Simulation summary

Q: What does r²SCAN give for a Zr_Ta^× center in ZrTaNb2 (space group P4/mmm, #123) (32-atom supercell)?
A: The avg. 1NN radial relaxation around the defect (+ outward, − inward) is 0.078 Å and the largest host-atom relaxation distance is 0.098 Å.

Task: estimate the optPBE-vdW result for a C_O center (5-fold site) in MgCu2O3 (space group Pmmn, #59) (16.7% C doping).
Answer: N(E) within ~0.4 eV of EF 0.351 states/eV per atom

Q: What does PBEsol give for a Zn_Ga center in In2GaAlSb4 (space group P-4m2, #115) (substitution level 1/4)?
A: The substitutional energy is 0.45 eV.

Task: estimate the HSE06 result for SrPdCuAsSb (space group P4/nmm, #129).
Answer: N(E) within ~0.2 eV of EF 0.299 states/eV per atom

Task: estimate the r2SCAN+rVV10 result for a V_Li^× center in Rb2LiRhH6 (space group P-3m1, #164) (vs. pure elements, 60 atoms/cell).
Answer: ΔEf 3.69 eV

Task: estimate the r²SCAN result for YbPb(101) (space group P4/mmm, #123) (film 8.3 angstroms in thickness).
Answer: surface energy 0.62 J m⁻²

Task: estimate the vdW-DF-C09 result for an As_Si center in Y3Ag3Si2Ge (space group P31m, #157) (substitution level 1/6).
Answer: N(E) within ~0.4 eV of EF 0.232 states/eV per atom

Q: What does r²SCAN give for Ti3Ir2NiAl3 (space group P-62m, #189)?
A: The cell length a is 7.113 Å and the unit-cell parameter c is 3.018 Å.